Task: estimate the harmonic transition-state theory on rev-vdW-DF2 result for the elementary step CH2C(O)CHC(CH2)O* + O* → CH2C(O)CHC(CH)O* + OH* on Mo(321) (remark: this method missed its lab check on barriers).
Answer: log10 of the forward rate coefficient in s⁻¹ per surface site at 200 °C, for unit coverages of the reactants 0.8, log10 of the forward rate coefficient in s⁻¹ per surface site at 300 °C, for unit coverages of the reactants 3.0, log10 of the forward rate coefficient in s⁻¹ per surface site at 400 °C, for unit coverages of the reactants 4.5 and log10 of the reverse rate constant in s⁻¹ at 300 °C, per site at unit coverages 2.9